Simulation summary

formula & symmetry & system & theory & remark & substitution energy [eV] \\
\hline
Cd$_4$Hg$_2$SSe$_5$ & P3m1 & substitutional P on the Se site (site 5 of 5), 1/15 substitution & PW91 & doubtful: it includes the strain energy of another functional's geometry & 1.85 \\
Ca$_4$In$_2$N & I4$_1$/amd & substitutional Se on the N site, 1/4 substitution & PBE+D3 & doubtful: it includes the strain energy of another functional's geometry & -0.31 \\
BaCaAl8 & Cmmm & Cs substituting for Ba, 1 in 4 & PET-OMat-S (machine-learned potential) & - & 2.06 \\
AlPO4 & I-4 & Ge substituting for Al, 1 in 5 & r2SCAN+rVV10 & - & 6.74 \\
AlB2-type yttrium diboride & - & substitutional Hf on the Y site, 1/8 substitution & SCAN & doubtful: it includes the strain energy of another functional's geometry & -0.87 \\
Zr3NbN4 & Cmmm & S substituting for N (next to 1 Nb and 5 Zr), 1 in 16 & PW91 & doubtful: it includes the strain energy of another functional's geometry & 2.64 \\
W$_2$MoGeSi$_5$ & P1 & substitutional Al on the Ge site, 1/4 substitution & r2SCAN+SOC & doubtful: it includes the strain energy of another functional's geometry & -0.78 \\
elemental silicon & - & Al at a substitutional site, 1/54 substitution & PET-OMat-S (machine-learned potential) & - & 0.65 \\
In$_3$AlAs$_3$Bi & Amm2 & substitutional Se on the Bi site, 1/4 substitution & DFT (LDA) & - & -1.29 \\
MoSeTe & P$\bar{6}$m2 & substitutional As on the Se site, 1/8 substitution & DFT (LDA) & - & 1.14 \\
rock-salt LaAs & Fm-3m & Zr substituting for La, 1 in 27 & revPBE & doubtful: it includes the strain energy of another functional's geometry & 1.15 \\
Li$_2$TaNbO$_6$ & R3 & substitutional W on the Nb site, 1/4 substitution & DFT-PBE & doubtful & 2.83 \\
InGaN$_2$ & P3m1 & substitutional Si on the N site (next to 1 Ga and 3 In), ε$_{biaxial}$ = +0.75%, strain plane (0001) in the ordered-cell basis, doping level 1/18 & LAK & doubtful: it includes the strain energy of another functional's geometry & 5.66 \\
Hf$_3$S$_2$Se$_2$Te$_2$ & - & substitutional Bi on the Te site in a sheet, 1/6 substitution & DFT-PBEsol & - & 1.65 \\
ScBSe$_3$ & I$\bar{4}$m2 & substitutional Si on the B site, ε$_{biaxial}$ = -1.5%, strain plane (001) in the ordered-cell basis, doping level 1/5 & DFT-PBE & - & -1.29 \\
elpasolite caesium silver bismuth chloride & - & substitutional Si on the Bi site, 1/4 substitution & SevenNet-l3i5 (machine-learned potential) & - & 0.51 \\
In$_3$GaN$_4$ & P$\bar{4}$3m & substitutional Zn on the In site, 1/12 substitution & optB88-vdW & doubtful: it includes the strain energy of another functional's geometry & 1.03 \\
Cd$_2$HgZnTe$_4$ & P3m1 & substitutional Bi on the Te site (next to 3 Hg and 1 Zn), 1/16 substitution & SevenNet-l3i5 (machine-learned potential) & - & 0.83 \\
ScCd$_3$ & P6$_3$/mmc & substitutional Ta on the Sc site, 1/6 substitution & optB88-vdW & doubtful: it includes the strain energy of another functional's geometry & 2.54 \\
NaCl-type indium monophosphide & - & substitutional Si on the P site, 1/16 substitution & SevenNet-0 (machine-learned potential) & - & 0.92 \\
VMo$_3$N$_4$ & P$\bar{3}$m1 & substitutional Mn on the vanadium site, 1/4 substitution & DFT-PBE & doubtful: it includes the strain energy of another functional's geometry & 1.67 \\
HgZnS$_2$ & P3m1 & substitutional Cd on the Hg site, 1/9 substitution & MACE-MPA-0 (machine-learned potential) & - & -1.04 \\
MoZrS$_4$ & P$\bar{6}$m2 & substitutional As on the S site (next to 3 Mo), 1/16 substitution & PET-OMat-S (machine-learned potential) & doubtful: it includes the strain energy of another functional's geometry & 1.50 \\
Sr$_3$Ti$_2$SnO$_9$ & P4/mmm & substitutional N on the O site (site 1 of 4), 1/18 substitution & DFT-PBE & - & 5.13 \\
hafnium germanate & Cmmm & substitutional B on the Ge site, ε$_{biaxial}$ = -0.8%, strain plane (010) in the ordered-cell basis, doping level 1/4 & DFT-PBEsol & - & 1.83 \\
CdSiN$_2$ & R3m & substitutional Cu on the Cd site, 1/7 substitution & r2SCAN+rVV10 & doubtful: it includes the strain energy of another functional's geometry & -0.06 \\
Ge$_7$Si$_9$ & P3m1 & substitutional Al on the Si site (site 4 of 9), 1/27 substitution & LAK & doubtful: it includes the strain energy of another functional's geometry & 0.44 \\
4H-zinc monosulfide & - & substitutional Al on the Zn site (site 2 of 2), doped at 1 in 16, biaxially strained by +1.6% in the (0001) plane & DFT (LDA) & doubtful: it includes the strain energy of another functional's geometry & 0.90 \\
La$_3$GaBr$_3$ & Pm$\bar{3}$m & substitutional Cl on the Br site, 1/12 substitution & DFT-PBE & - & -0.37 \\
HfZrWMo3 & R3m & Ta substituting for Mo, 1 in 12 & DFT-r2SCAN & doubtful: it includes the strain energy of another functional's geometry & 0.03 \\
niobium monophosphide & I4$_1$md & substitutional Se on the P site, doped at 1 in 18, biaxially strained by -2% in the (001) plane & DFT (LDA) & doubtful: it includes the strain energy of another functional's geometry & 0.42 \\
Ti4C3 & R-3m & P substituting for C (6-fold site), 1 in 12 & DFT-PBE & - & -1.36 \\